r²SCAN run on rhombohedral barium titanate (space group R3m, no. 160), (0001) in-plane biaxial strain of +1.5%, no out-of-plane cell relaxation finished: nearest-neighbor distance averaged over all atoms = 2.061 angstrom, minimum distance from O to its nearest neighbors = 1.879 angstrom, longest center-to-vertex distance in the O coordination polyhedron = 1.879 angstrom
PET-OMAD-S (machine-learned potential) run on tetragonal Sn3Si5 (space group P-4m2, no. 115) finished: incompressibility = 64 GPa